Simulation summary

gas-phase abstraction Ru(PhEt)(chd) + H → Ru(cyclo[C(CH2CH2)CHCHCHCHCH])(chd) + H2, PhEt: ethylbenzene, chd: 1,3-cyclohexadiene / r²SCAN-D4//ωB97X-D3(BJ) (remark: the same calculation in ωB97M-V missed its lab check on transition metals' reaction enthalpies) / reaction enthalpy at 298 K -26.3 kJ/mol
diamond cubic Si (space group Fd-3m, no. 227), substitutional beryllium impurity (Be_Si), charge -1, spin 1/2, about C3v symmetry, nucleus: Si with 4 Si at 2.36 to 2.37 Å, 3.93 Å from the atom with the most spin, mean of 3 alike / PBEsol on HSE06 geometries (remark: probably depends on the cell's size; the isotropic part lacks core polarization) / isotropic ²⁹Si hyperfine coupling a -5.84 MHz / axial ²⁹Si hyperfine coupling b (A∥ = a + 2b) -3.19 MHz
decomposition of adsorbed SiH2N(C(CH3)(NCH3))(CH3) to adsorbed N,N'-dimethylacetamidinate and adsorbed SiH2 over Ru(10-15), Me-amd: N,N'-dimethylacetamidinate / r²SCAN+rVV10//rev-vdW-DF2 (remark: not checked against measurements) / reaction energy (each species adsorbed separately) -0.27 eV
bare TiN(100) slab, WCl5 adsorbed on a full inhibitor layer of bis(dimethylamino)dimethylsilane (bound by SiMe2(NMe2)2 → SiC4H12N* + C2H6N*; 1.1 per nm²), less one molecule per cell,, slab cell with a surface area of 1.78 nm² / r²SCAN+rVV10 (remark: its electronic state is in doubt) / shortest distance from the molecule's Cl to the surface's Ti 2.43 Å / shortest distance from the molecule's W to the surface's N 2.14 Å / height of the precursor's W above the undisturbed layer's top heavy atom -0.7 Å / net Bader charge of the adsorbed molecule -1.43 e
non-crystalline In–Ga–Zn oxide with [In]:[Ga]:[Zn] = 1:1:4, O atom (bonded to 1 In and 3 Zn; 3.34 Å from the defect) at an O vacancy holding one H (charge -1; as H on metal; the missing O was bonded to 1 Ga and 2 Zn; nearest metals Zn at 1.6 Å, Zn at 1.7 Å, Zn at 2.1 Å, Zn at 2.2 Å and Zn at 3.3 Å) / LAK on r²SCAN geometries (remark: such values missed their lab check; a learned potential made the glass; it may ionize in a larger cell; metals trap two of the electrons, and in HSE06 such forms are almost never as stable as charge +1; includes a lasting rearrangement of the glass) / quadrupole coupling C_Q of ¹⁷O 2.35 MHz
InGaZnO4 (space group P2/m), interstitial Fe, with its cations ordered, in the lowest form on its migration path / HSE06 (remark: not checked against measurements) / relaxation volume (charge +3, Fermi level at the valence band top) 25.3 Å³ / relaxation volume (charge +3, Fermi level at the conduction band bottom) 36.4 Å³
amorphous In-Zn oxide (In:Zn = 5:1), In atom (bonded to 5 O; 3.39 Å from the defect) at an O vacancy (charge +2; the missing O was bonded to 3 In and 1 Zn; nearest metals Zn at 2.5 Å, In at 2.6 Å, In at 2.7 Å, In at 2.7 Å and In at 3.0 Å) / r2SCAN (remark: not checked against measurements; a learned potential made the glass; without the cell's charged background, about 0.2 eV higher per unit of positive charge; with the core hole its sign may differ) / initial-state In 1s binding-energy shift (relative to its element's mean in the defect-free film) 0.41 eV / initial-state In 1s binding-energy shift (relative to the same atom without the defect) 0.14 eV
pristine α-Al2O3(0001), surface Al atom (bonded to 6 O; 0.7 Å below the adsorbate-free surface's top heavy atom) beside reacted GeCl4 (split into Cl3Ge (on Al and O) and Cl (on Al)), 0.73 nm⁻² coverage / PBEsol ΔSCF on r²SCAN+rVV10 geometries (remark: its lab check passed, but had no case like this; its calibration, in a metal, may not carry over; other products may be lower) / core-level Al 2p3/2 binding energy (from the vacuum level of the adsorbate-free surface, calibrated to one measured line) 78.55 eV
cubic AsGa, hafnium-for-gallium substitution (Hf_Ga), each chemical potential set to the energy per atom of the pure element / rev-vdW-DF2 with HSE06 band edges (remark: not checked against measurements) / formation energy with Fermi level in mid gap 0.86 eV / most stable charge with Fermi level in mid gap 1 e
α-quartz O2Si, carbon-sulfur pair (C_O–S_O), charge 0, atom: C with 1 S at 1.78 Å and 2 Si at 1.79 Å, part of the defect / r2SCAN / Bader charge of C (ground state) -1.80 e
otherwise chlorine-terminated Si(001) 2x1 surface with rebonded SB-type steps, reaction CH3* + H* → CH4(g) (recombinative desorption) at two neighbouring rebonded atoms at a step's foot (Si-CH3 and Ge-H), lateral cell area of 4.73 nm² / r²SCAN+rVV10 / zero-point correction to the activation barrier -0.12 eV / zero-point correction to the reaction energy (to the separated products) 0.00 eV
boundary between matrix and twin for (411) twinning in C11b-phase MoSi2 / r2SCAN (remark: not checked against measurements; may not be converged; the cut leaves faces that lie above the crystal's plain ones) / work of separation 3.54 J/m²
wurtzite AlN, manganese-for-aluminum substitution (Mn_Al), charge-state-specific ground-state geometry / DD-r²SCAN (remark: not checked against measurements) / transition level above valence band (0/-1) 2.70 eV / pressure coefficient of the transition level's height above the valence band (0/-1) 22 meV/GPa / pressure coefficient of the transition level's depth below the conduction band (0/-1) 22 meV/GPa [lab value: AlN (P63mc): defect level above the valence band = 2.6 eV (for Mn, deep acceptor, photoionization absorption bands)]
unsupported 8-cation-layer (101) slab cleaved from ferroelectric o-HfO2 (Pca21), polar axis [001], adsorbates: Cl⁻ (positive face) and H⁺ (negative face), 1 each per 36 Å² / LDA on r²SCAN+rVV10 geometries (remark: not checked against measurements) / surface energy (mean of both faces, relative to the crystal and free HCl at 0 K) 1.34 J/m² / energy relative to the bulk monoclinic (P21/c) phase and free HCl at 0 K 429.5 meV per cation / energy of the crystal that it was cut from relative to the bulk monoclinic (P21/c) phase 48.6 meV per cation / energy change from the bare film (per pair of charges put on the faces, taking up HCl, negative if favorable) -3.928 eV
trigonal Ga3Pt2 (space group P-3m1, no. 164), crystal structure from r2SCAN / r2SCAN / mean Fermi velocity 9.46 ×10⁵ m/s
bare tungsten(110), reaction [C5H7O2]* + Mo(NMe2)4 → NMe2* + [C5H7O2]Mo(NMe2)3* (Mo(NMe2)4 = tetrakis(dimethylamido)molybdenum) at a full inhibitor layer of acetylacetone (enol) (bound by Hacac → C5H7O2* + ½ H2; 2.7 per nm²), less one molecule per cell,, slab cell with a surface area of 1.48 nm² / optB88-vdW//r²SCAN+rVV10 (remark: not checked against measurements; from a constrained structure, not a true saddle; its electronic state is in doubt) / activation barrier (from the adsorbed state) 2.74 eV
single nitrogen atom on a pristine suspended graphene membrane / HSE06-D3(BJ) on r²SCAN+rVV10 geometries (remark: r2SCAN+rVV10 missed the one such barrier measured; bonds of the sheet break open; partly strain, at r2SCAN+rVV10's lattice constant) / energy relative to the free atom (at the transition state for passing through) 4.15 eV / energy relative to ½ N2 (at the transition state for passing through) 9.02 eV
bare Mo(110), Ti atom (in Cl2Ti; bonded to 2 Cl, and to 4 Mo of the surface) of reacted TiCl4 (split into Cl2Ti (on Mo) and 2 × Cl (on Mo)), coverage 0.89 per nm² / PBEsol ΔSCF on r²SCAN+rVV10 geometries (remark: not checked against measurements; other products may be lower; less sure for a transition metal in a compound) / core-level Ti 2p3/2 binding-energy shift (relative to Ti bonded to 4 Cl in gaseous TiCl4, after adding the adsorbate-free surface's work function) -5.66 eV
(In, Ta)-codoped t-Hf0.5Zr0.5O2 (P42/nmc) with dopants on 12.5% and 12.5% of cation sites, respectively, σ = 0, single SQS configuration, Hf12Zr12In4Ta4O64 / r²SCAN+rVV10 (remark: not checked against measurements; the tetragonal cell is distorted, and is tetragonal only on average) / mean optical permittivity 4.92
formation of MoO2(SiBrF2)Br from MoO2Br2 and SiF2 via gas-phase insertion / ωB97X-D3(BJ) (remark: a species has a lower, rearranged form) / Hirshfeld charge on the Mo in the product 0.76 e / Hirshfeld charge on the Si in the product 0.34 e
CHCCHCO/Co(0001) / rev-vdW-DF2 (remark: this method missed its lab check) / adsorption energy (negative if bound) -3.93 eV / formation energy (against CH4(g), H2O(g) and H2(g)) 4.65 eV
monoclinic HfO2, space group P21/c, doped with aluminum (6.25% of cation sites) and containing 1.56% compensating oxygen vacancies, film constrained in plane to the (111) net of the polar phase, biaxially strained by -1%, own lowest-energy orientation, alloy modeled by one Hf30Al2O63 SQS / HSE06 on r²SCAN+rVV10 geometries (remark: not checked against measurements; the monoclinic phase is strongly distorted) / highest filled level relative to the polar Pca21 film's (aligned at the anions) -0.14 eV / lowest empty level relative to the polar Pca21 film's (aligned at the anions) 0.37 eV
beta-N4Si3, gold-for-silicon substitution (Au_Si), charge 0, spin 1/2, about C1 symmetry, nucleus: N with 2 Si at 1.69 Å and 1 Au at 2.14 Å, with the most spin / r²SCAN on HSE06 geometries (remark: the ground state is unsure; in a test radical the isotropic part was over 25% off the all-electron value) / isotropic ¹⁴N hyperfine coupling a 47.9 MHz / axial ¹⁴N hyperfine coupling b (A∥ = a + 2b) 16.8 MHz
orthorhombic ordered Hf0.5Zr0.5O2 (space group Cmmm, no. 65), arsenic-for-oxygen substitution (As_O), at the 4g Wyckoff position with 1 Hf and 2 Zr nearest neighbors averaging 2.10 Å, chemical potentials fixed at their pure-element values / rev-vdW-DF2 with HSE06 band edges (remark: not checked against measurements) / formation energy with Fermi level in mid gap 7.30 eV / most stable charge with Fermi level in mid gap 3 e